{"compound": "CdZr(BO3)2", "space_group": "R-3", "method": "G0W0 with the Bethe-Salpeter equation (from r²SCAN)", "lowest direct exciton energy (G0W0+BSE) [eV]": 5.94, "computed exciton binding energy included in the optical gap [eV]": 1.03}